Computed values

| Formula | Space group | System | Method | Remark | Result |
|---|---|---|---|---|---|
| Ru₃Nb₂Ti | P4/mmm | - | PET-OMat-S (machine-learned potential) | - | formation energy -0.4 eV/atom |
| ZrCu₂Na₂S₄ | C2/m | (010) face, 7.4 Å thin film | DFT-HSE06 | - | E_surf 0.6 J m-2 |
| Hg₂Au₃AgO₈ | P1̄ | - | MACE-MPA-0 (machine-learned potential) | - | transverse acoustic velocity vT in polycrystalline form 1.672 km s⁻¹; θD^el 232.5 K |
| SnAuScS₂Se | Cmcm | point defect As_Se, 1 in every 6 substituted | MS-PBEl | - | calculated highest occupied to lowest unoccupied eigenvalue gap 0.000 eV |
| MnIr4 | I4/m | (001) surface, 5.7 Å film | BLYP | not the ground state | net spin moment 0.6 μ_B/atom |
| Cs2KRbTe6 | Cm | - | TPSSh | - | calculated Eg 1.3 eV |
| Nb4WC2N3 | P3m1 | Si substituting for C (site 2 of 2), 25% Si | DFT (LDA) | - | electronic DOS in a window of about ±0.4 eV centered on the Fermi energy 0.353 states/eV per atom |
| alpha-cristobalite-type beryllium fluoride | - | point defect O_F, 1 in every 16 substituted | HISS | - | calculated highest occupied to lowest unoccupied eigenvalue gap 5.635 eV; M_tot per cell 1 μ_B; largest atomic spin magnetic moment 0.742 μ_B |
| ScRbGeBr₆ | P312 | - | DFT-PBEsol | - | formation energy -1.5 eV/atom |
| TaB | Cmcm | Zr substituting for Ta, 1 in 14 | r2SCAN+D3(BJ) | - | substitutional energy 0.3 eV |
| SrBeAsH | P3m1 | neutral H interstitial, 36-atom cell | DFT (LDA) | doubtful | M_tot per cell 0.363 μ_B; largest atomic spin magnetic moment 0.036 μ_B |
| Ga₃InAs₂Sb₂ | Cm | - | DFT-PBEsol | - | isotropic shear modulus μ (Hill approximation) 29.53 GPa; Hill-averaged Young's modulus 75.13 GPa; Γ-point frequency of the computational cell's topmost phonon branch 233.9 cm⁻¹; Voigt-Reuss-Hill Poisson ratio ν_VRH 0.272; theoretical Vickers hardness (Hv, empirical model) 4.459 GPa; speed of sound (longitudinal, polycrystalline) 4.131 km s⁻¹ |